{"compound": "Ru", "space_group": "P6_3/mmc", "system": "Mn_Ru at the prismatic ⟨a⟩ edge dislocation, dislocation with 1/3⟨11-20⟩ Burgers vector on the (1-100) slip plane, line sense along [0001], supercell length 8.5 Å per defect along the line", "method": "r²SCAN on PBEsol geometries", "remark": "this method missed its lab check in other metals", "defect–dislocation binding energy, positive for attraction [eV]": 0.41}
{"compound": "AlMe2Cl adsorbed on hydroxylated β-Ga2O3(010), with 5.8 terminal OH and 5.8 bridging OH per nm²", "system": "coverage 0.73 per nm², intact", "method": "HSE06-D3//r²SCAN+rVV10", "remark": "not checked against measurements; counts from the monomer, though the vapour can be largely dimers", "adsorption energy, defined as E(adsorbate/surface) − E(surface) − E(free adsorbate) [eV]": -2.04}
{"compound": "amorphous SiO2 with an orthorhombic Hf0.5Zr0.5O2(100) overlayer", "system": "O atom (bonded to 2 Hf at 1.99 to 2.54 Å and 1 Zr at 2.04 Å; 2.7 Å from the defect's centre; 3.1 Å into the orthorhombic Hf0.5Zr0.5O2 from the interface) at an O vacancy (charge -2; 5.7 Å into the orthorhombic Hf0.5Zr0.5O2 from the interface) in a stack", "method": "HSE06", "remark": "one small model of the interface; the alloy is an ordered stand-in", "IAO partial charge on O in the ground state [e]": -0.76}
{"compound": "reaction Ti(N(CH3)2)2(NH2)(Cp)* + H* → Ti(N(CH3)2)(NH2)(Cp)* + HN(CH3)2* on N/Ti-terminated TiN(100)", "method": "RPBE//rev-vdW-DF2", "transition-state energy relative to the separately adsorbed reactants [eV]": 0.96}
{"compound": "single Y atom on free-standing ML 1H-NbS2 with one empty S column", "method": "r²SCAN+rVV10 on rev-vdW-DF2 geometries", "remark": "this method missed its lab check; noisy, as this method makes the sheet falsely magnetic; a lower state that displaces an atom of the sheet isn't counted", "E_sheet + E_free atom − E_sheet+atom at the most stable site [eV]": 6.73, "ΔE at the most stable site, relative to an adatom on the defect-free sheet [eV]": 0.29}
{"compound": "gaseous TiCl(NH3)⁺", "system": "triplet, cation of: amminechlorotitanium", "method": "ωB97X-D3(BJ)", "Hirshfeld partial charge on titanium [e]": 0.77, "Hirshfeld partial charge on chlorine [e]": -0.15, "net Hirshfeld charge on coordinated NH₃ [e]": 0.38, "integrated spin density on the Ti atom (Hirshfeld partitioning)": 1.94, "integrated spin density on the Cl atom (Hirshfeld partitioning)": 0.03, "sum of Hirshfeld atomic spin populations over the NH3 ligand": 0.04}
{"compound": "O interstitial in amorphous In-Ga-O (In:Ga = 1:1)", "system": "peroxo site, q = 0 geometry: d(O–Ga) = 1.90 Å, d(O–In) = 2.43 Å, d(O′–In) = 2.12 and 2.14 Å", "method": "HSE06 (relaxed in HSE06)", "remark": "a learned potential made the glass; not checked against measurements, and a related check on crystals missed; one site in one model", "(-/0) acceptor level below the conduction band [eV]": 0.40, "(2-/-) double acceptor level below the conduction band [eV]": 1.12, "(2-/0) transition level above the valence band [eV]": 1.88, "(-/0) acceptor level above the valence band [eV]": 2.24, "(2-/-) double acceptor level above the valence band [eV]": 1.53}
{"compound": "amorphous Al2O3 with 7.2 OH per nm²", "system": "Si atom (bonded to 2 H and 2 Cl, and to O of the surface) of intact adsorbed SiH2Cl2, coverage 0.90 per nm²", "method": "HSE06 ΔSCF on r²SCAN+rVV10 geometries", "remark": "not checked against measurements; one small patch, and a learned potential made the glass; the surface is metastable, as it has a lower form; a bond of the surface opens", "Si 2p3/2 CLS (reference: Si bonded to 2 H and 2 Cl in SiH2Cl2 gas) [eV]": -1.45}
{"compound": "zinc blende Ge0.5Si0.5", "system": "Al interstitial defect (Al_i), ordered structure, +1 charge state, electron-phonon scattering neglected", "method": "HSE06 (partly with r²SCAN force constants) + T-matrix and Boltzmann transport", "remark": "the same calculation in r2SCAN missed its lab check on dopants that give free carriers; from a small supercell, whose images affect the defect strongly; the real, disordered material conducts heat much less well", "defect concentration giving ΔκL/κL,0 = −10% at 300 K [per cm³]": 8.6e+18, "defect concentration giving ΔκL/κL,0 = −50% at 300 K [per cm³]": 1.4e+20}
{"compound": "α-quartz SiO2(10-10) with 7.6 vicinal silanols per nm²", "system": "reaction O-H* + SiMe3(NMe2) → O-SiMe3* + HNMe2 (first ligand exchange), 1.31 nm² simulation cell", "method": "ωB97M-V//r²SCAN+rVV10", "remark": "not checked against measurements; other bonds change too", "ΔE_rxn from the separated reactants to the separated products [eV]": -0.84, "energy of the adsorbed products relative to the separated reactants, before desorption [eV]": -1.73, "energy required to desorb the gaseous product [eV]": 0.89}
{"compound": "O vacancy with added H near the amorphous HfO2/amorphous In3GaZn2O8 interface", "system": "at a depth of 0.8 Å in amorphous HfO2 from interface 1", "method": "HSE06", "remark": "one site in one model; one charge is only metastable; the passivant doesn't stay bonded at the defect; the defect moves or rebonds away from this site; this method missed its lab check", "(+3/+1) charge transition level above the a-In3GaZn2O8 VBM [eV]": 2.75}
{"compound": "bare Cu(111) vs. a-SiO2 (4.1 OH/nm²)", "system": "initial uptake of dicarbonyl(methylcyclopentadienyl)(nitrosyl)molybdenum with no inhibitor, under 10 Pa of precursor", "method": "transition-state theory on optB88-vdW//r²SCAN+rVV10 (no better than guessing on published processes)", "remark": "r2SCAN+rVV10 missed its lab check on sticking probabilities; first steps on ideal surfaces, not a film's selectivity; one patch of a glass that a learned potential made; the limits are for a further step that takes 1 s or no time; the slab has a lower form; this approach missed its lab check on selectivity", "lower estimate of log10 of the relative uptake rate, Cu(111) vs. SiO2, at T = 150 °C": -3.2, "lower estimate of log10 of the relative uptake rate, Cu(111) vs. SiO2, at T = 250 °C": 4.0, "lower estimate of log10 of the relative uptake rate, Cu(111) vs. SiO2, at T = 350 °C": 3.1, "upper bound on log10 of the uptake-rate ratio, Cu(111) to SiO2, at 150 °C": 10.4, "upper bound on log10 of the uptake-rate ratio, Cu(111) to SiO2, at 250 °C": 8.5, "upper bound on log10 of the uptake-rate ratio, Cu(111) to SiO2, at 350 °C": 7.1}